Simulation summary

Pt2ZrTiS4Se4 in C2/m, no. 12
functional: r²SCAN+D3(BJ)
remark: doubtful
hole mass (harmonic mean over directions): 0.258 m_e

YVB4 in P6/mmm
functional: GGA-PBEsol
volume: 9.5 Å³/atom